Calculated properties

Task: estimate the DFT (r2SCAN) result for InGaZnO₄:W (R3m) at a doping concentration of 7.7×10²⁰ cm⁻³ (6.25% of Zn replaced) (Ga/Zn layer-ordered crystal, charge-neutral dopants repeated periodically, cell at the pristine-host r2SCAN lattice, dopant site 3m, spin-orbit omitted) (remark: not checked against measurements).
Answer: Fermi level above the conduction band edge (undoped host with as many electrons in rigid bands) 1.415 eV and density of states at the Fermi level (undoped host with as many electrons in rigid bands) 2.2e+21 per eV per cm³

Task: estimate the rev-vdW-DF2 result for CH₃CH(CH₃)NCHCH₃(ads) → CH₃CH(CH₃)NCCH₃(ads) + H(ads) on NiSi(010) (Ni/Si termination, b < a < c) (remark: this method missed its lab check).
Answer: activation barrier from the adsorbed reactant 0.74 eV and energy of the transition state relative to the gas-phase reactant -1.46 eV

Q: What does DFT (PBEsol) give for the rock-salt phase of AlN containing 6.25 at.% Ca (cation basis) with a compensating N-site vacancy fraction of 2.08% (fully relaxed, single Al₄₅Ca₃N₄₇ SQS) (remark: not checked against measurements)?
A: The lattice constant a is 4.109 Å.

Q: What does HISS give for the Ga_{Ti} defect in rutile titanium dioxide (μ_tot(q = +1) = 2 μB, μ_tot(q = 0) = 1 μB) (remark: depends on the cell's size; the host itself traps this carrier about as well; this method missed its lab check)?
A: The transition level above valence band (+1/0) is 0.81 eV and the transition level below conduction band (+1/0) is 3.34 eV.

Task: estimate the HISS result for an O vacancy near the interface of HfO2/SiO2 on Si(001) (model 2) (a-SiO₂, 2.4 Å from interface 3, the 2nd SiO₂/HfO₂ interface, site with 2 Si neighbours) (remark: one site in one model; one charge is only metastable; the same calculation in HSE06 missed its lab check).
Answer: transition level above valence band of Si (+2/0) -0.35 eV

Task: estimate the spin-polarized r2SCAN+rVV10 on geometries relaxed without spin result for a short-circuited Pd(111)/ZrO₂(111)/Pd(111) capacitor with the film in the ferroelectric Pca2_1 phase (6 cation layers thick, fcc Pd strained to match the film, abrupt interfaces, single domain, polarization referenced to cubic fluorite) (remark: the same calculation in HSE06 missed its lab check).
Answer: electron barrier (interface that the polarization points away from) 2.14 eV, electron barrier (interface that the polarization points toward) 1.98 eV, hole barrier (interface that the polarization points away from) 2.25 eV and hole barrier (interface that the polarization points toward) 2.41 eV

Q: What does DFT (r2SCAN) give for RuSi (ruthenium monosilicide) [Pm3̄m, cubic] (tensile loading in the [221] direction, uniaxial stress state)?
A: The transverse strain (along [1-10], at 1% tensile strain) is -0.5 %, the transverse strain (along [1-10], at 2.5% tensile strain) is -1.1 % and the transverse strain (along [1-10], at 5% tensile strain) is -2.0 %.

Task: estimate the r2SCAN+rVV10 result for a regular Hf-O bond near the interface of monoclinic HfO2(001) on amorphous SiO2 (0.3 Å into the monoclinic HfO2 from interface 1, total charge 0, reaction: Hf-O + H2S → Hf-SH + H-O) (remark: one path at one site in one model; not checked against measurements).
Answer: energy of the initial state relative to the neutral site alone and H2S in the gas -0.14 eV, energy of the transition state relative to the neutral site alone and H2S in the gas 0.54 eV and energy of the final state relative to the neutral site alone and H2S in the gas 0.08 eV

Task: estimate the rev-vdW-DF2 result for Ta(HI)NI₃/ε-TaN(101̄1) (N-terminated surface) (remark: this method missed its lab check; some starts fell apart, so it may be short-lived).
Answer: formation energy (against Ta(s), HI(g), NH3(g) and H2(g)) -7.69 eV

Task: estimate the DFT (r2SCAN) result for an In atom (bonded to 5 O; 3.98 Å from the defect) at an O vacancy (charge 0; the missing O was bonded to 2 In and 1 Ga; nearest metals Ga at 1.5 Å, In at 1.9 Å, In at 2.4 Å, In at 3.2 Å and Ga at 3.3 Å) in amorphous In-Ga oxide (In:Ga = 2:1) (remark: such values missed their lab check, which had only other elements; a learned potential made the glass; the sign means little, as η is near 1).
Answer: quadrupole coupling C_Q of ¹¹⁵In 303 MHz and field-gradient asymmetry η 0.92

Task: estimate the r2SCAN on HSE06 geometries result for the Sc_{Si} defect in 4H-silicon carbide [P6₃mc, hexagonal] (4H polytype, charge 0, spin 1/2, on the quasi-cubic site of Si, about Cs symmetry, nucleus: Si with 4 C at 1.87 to 1.88 Å, 1.87 Å from the atom with the most spin, mean of 3 alike) (remark: the isotropic part lacks core polarization).
Answer: isotropic ²⁹Si hyperfine coupling a 23.3 MHz and axial ²⁹Si hyperfine coupling b (A∥ = a + 2b) -0.74 MHz

Q: What does rev-vdW-DF2 give for CH₂NH₂(ads) on RuAl(110) with Al/Ru termination?
A: The net Bader charge on the adsorbate is -0.11 e, the work function change on adsorption (one adsorbate per 1.01 nm²) is -0.76 eV and the highest harmonic wavenumber of the adsorbate is 3438 cm-1.